Computed values

| Crystal | Space group | Case | Theory | Theoretical widest band gap in the vicinity of the Fermi level [eV] | Theoretical HOMO-LUMO energy gap ΔEHL [eV] |
|---|---|---|---|---|---|
| TiN3Cl3 | P-1 | - | MN15 | 5.293 | 5.293 |
| Ga6P2As3Sb | Pmm2 | In substituting for Ga (site 1 of 4), 1 in 12 | HSE06 | 1.021 | 1.021 |